Within MACE-MPA-0 (machine-learned potential), NaSr2OsS6 (Fm-3m, No. 225) (under 1.5 GPa pressure) is found to have a volume per atom of 23.1 Å3/atom.

Within PBE, Ga2Al2N3As (Cm) (-1.5% uniaxial strain along [001]) is found to have a volume per atom of 13.7 Å3/atom.

HgGaTe2 (R-3m, No. 166) was studied in PBEsol, where its volume per atom equals 25.7 Å3/atom.

Within PBE+D3(BJ), NaAsNF (R3m, No. 160) is found to have a volume per atom of 12.9 Å3/atom.